Calculated properties

* wurtzite AlN with B on 4.17% of the cation sites, (0001) film at +1% biaxial strain, one quasi-random Al46B2N48 cell: r2SCAN+rVV10 (remark: this method missed its lab check) optical permittivity perpendicular to c 4.26, optical permittivity along c 4.42